Calculated properties

Task: estimate the HSE06 at r²SCAN's lattice result for F replacing N paired with Mn replacing Ga (F_N–Mn_Ga) in wurtzite gallium nitride (q = +1, point group Cs).
Answer: mean separation of the defect's fluorine atom from 3 neighbouring gallium atoms 2.162 Å